Computed values

| crystal | space group | system | theory | remark | result |
|---|---|---|---|---|---|
| AlN | - | Hf–C defect pair (HfAl–CN), charge -1, spin 1/2, about Cs symmetry, nucleus: Al with 4 N at 1.90 to 1.94 Å, 2.95 Å from the atom with the most spin, mean of 2 alike | r2SCAN on HSE06 geometries | - | ²⁷Al C_Q -1.64 MHz; integrated spin magnetization in the atom's Voronoi volume 0.146 electrons |
| a-InGaZnO4 (cooling rate 3 K/ps) | - | O atom (of a hydroxyl; neighbours Zn at 2.00 Å (which has 5 O), Zn at 2.05 Å (4 O), In at 2.21 Å (5 O); H at 1.001 Å; 1.0 Å from the defect) at interstitial H (charge +1; as a hydroxyl; nearest metals Zn at 2.4 Å, Zn at 2.4 Å, In at 2.5 Å, Ga at 2.6 Å and Ga at 2.9 Å) | r2SCAN with half a core hole | such values missed their lab check; a learned potential made the glass; includes a lasting rearrangement of the glass | O K-edge absorption onset shift relative to the same atom without the defect 1.99 eV; centre-of-gravity shift of the O K-edge absorption spectrum with respect to the same atom in the defect-free cell 1.59 eV |
| 4H-SiC | - | F–Be defect pair (FC–BeSi), 4H polytype, charge 0, spin 1/2, on the hexagonal site of Si and the quasi-cubic site of C, about C1 symmetry, nucleus: Be with 3 C at 1.79 to 1.80 Å, part of the defect, 3.58 Å from the atom with the most spin | PBEsol on HSE06 geometries | this charge is never the stable one | ⁹Be Fermi contact parameter -0.54 MHz; ⁹Be anisotropic hyperfine parameter b (A∥ = a + 2b) -0.43 MHz; ⁹Be quadrupole coupling constant 2.16 MHz; integrated spin magnetization in the atom's Voronoi volume 0.026 electrons |
| amorphous indium gallium oxide with an atomic In:Ga ratio of 1:2 | - | O atom (bonded to 3 Ga; 3.23 Å from the defect) at interstitial H (charge +1; as a hydroxyl; nearest metals Ga at 2.6 Å, Ga at 2.6 Å, Ga at 2.7 Å, Ga at 3.1 Å and In at 3.3 Å) | HSE06 on r2SCAN geometries | such values missed their lab check; a learned potential made the glass; includes a lasting rearrangement of the glass | ¹⁷O quadrupolar coupling constant C_Q 5.40 MHz |
| amorphous In-Zn oxide (In:Zn = 5:1) | - | O atom (bonded to 3 In and 1 Zn; 2.56 Å from the defect) at an O vacancy holding one H (charge -1; as H on metal; the missing O was bonded to 3 In; nearest metals In at 1.9 Å, In at 2.0 Å, In at 3.4 Å, In at 3.5 Å and Zn at 3.5 Å) | DFT-r2SCAN | not checked against measurements; a learned potential made the glass; it may ionize in a larger cell; metals trap two of the electrons, and in HSE06 such forms are almost never as stable as charge +1; without the cell's charged background, about 0.2 eV higher per unit of positive charge; with the core hole its sign may differ | initial-state oxygen 1s core-electron binding energy minus its mean value in the film without defects 0.08 eV; initial-state O 1s core-level shift (CLS) from the same atom's binding energy in the pristine structure -0.13 eV |
| baddeleyite (ZrO2) | - | substitutional Ir impurity at the Zr site (IrZr), charge +2, spin 3/2, about C1 symmetry, nucleus: Zr with 7 O at 2.03 to 2.42 Å, 3.4 Å from the atom with the most spin | r2SCAN on HSE06 geometries | not checked against measurements | ⁹¹Zr nuclear quadrupole coupling constant (NQCC) -32.9 MHz |
| o-HfO2 | No. 29 | Y–Sr defect pair (YHf–SrHf), charge 0, spin 1/2, about C1 symmetry, nucleus: O with 3 Hf at 2.06 to 2.22 Å and 1 O at 2.33 Å, 2.33 Å from the atom with the most spin | DFT-HSE06 | a lower, rearranged state exists; the electron may be partly the host's own | isotropic hyperfine interaction with the oxygen-17 nucleus -42.0 MHz; anisotropic part b of the ¹⁷O hyperfine interaction (A∥ = a_iso + 2b) -37.8 MHz; ¹⁷O nuclear quadrupole coupling e²Qq/h -3.29 MHz; η_EFG 0.66; integrated spin magnetization in the atom's Voronoi volume 0.226 electrons; spin-up minus spin-down s occupation in the atom's PAW sphere 0.007 electrons |
| bare Cu(110) substrate | - | ordered monolayer of the thiol C10H5F17S (R-SH → RS* + ½ H2, R = 1H,1H,2H,2H-perfluorodecyl), 3.19 × 10¹⁴ molecules/cm², 2 per cell | rev-vdW-DF2 | this kind of calculation missed its lab check; without the metal adatoms that real thiolates bind; such tilts were far too large | mean tilt angle θ of the tails relative to the surface normal 40.5 deg |
| unbroken Si-N bond near the Si3N4-on-Si(001) interface | - | 1.8 Å into the amorphous Si3N4 from interface 1, total charge 0, reaction: among the atoms of Si-N + H2, a step that breaks H-H and forms Si-H, Si-H and N-H | HISS | one path at one site in one model; not checked against measurements | reaction energy ΔE_r (E_FS − E_IS) 1.06 eV |
| an extra Ir atom in amorphous SrTiO3 | - | Fermi level at mid-gap | r2SCAN+rVV10 on r2SCAN geometries | not checked against measurements; a learned potential made the glass | minimum-energy charge state q 1 e |
| bare MgO(100) surface | - | reaction MgCl2(NMe3)2* + 2 H* (on O) → Mg vacancy holding 2 H + MgCl2(NMe3)2(g) at a top Mg atom (originally bonded to 5 O), 1.41 nm² surface cell | r2SCAN+rVV10 | not checked against measurements; a state may be metastable | etch product desorption energy 1.90 eV |
| Ta4N5 | I4/m | interstitial Mn | optB86b-vdW on r2SCAN geometries | not checked against measurements | heat of solution of Mn from bulk manganese 1.62 eV |
| reaction IrCp(CO)2* → IrCp(CO)* + CO* on Ir(111) precovered with 7.4 O per nm² | - | surface cell area 1.61 nm² | r2SCAN+rVV10//rev-vdW-DF2 | the same calculation in rev-vdW-DF2 missed its lab check on clean surfaces' barriers | transition-state energy relative to the adsorbed reactant 0.03 eV; TS energy vs. gas-phase reactant -2.85 eV |
| Ta2C | No. 164 | substitutional Au impurity at the C site (AuC) | DFT-r2SCAN | not checked against measurements | dissolution energy of Au with bulk Au and diamond as reference states 8.43 eV |
| gas-phase ligand exchange Rh(hfac)(CO)2 + SiH2I2 → RhI(CO)2 + SiH2IOC(CF3)(CHC(CF3)(O)) | - | hfac: hexafluoroacetylacetonate | ωB97X-D3(BJ) | - | molar reaction entropy Δ_rS at T = 298 K and p = 1 bar 30.1 J/(mol K); reaction zero-point energy change ΔE_ZPE -1.0 kJ mol⁻¹ |
| reaction RuCp2* → Ru(Cp)* + (Cp)* on Al-terminated RuAl(100) precovered with 22.3 Ru per nm² | - | surface cell area 1.61 nm² | rev-vdW-DF2 | this method missed its lab check on clean surfaces' barriers; an adsorbate's ring lies on the surface, and has nearly left its metal; it may split as it lands; the program warned about an electronic state; the search may have missed a lower arrangement of the layer | transition-state energy relative to the adsorbed reactant 0.09 eV |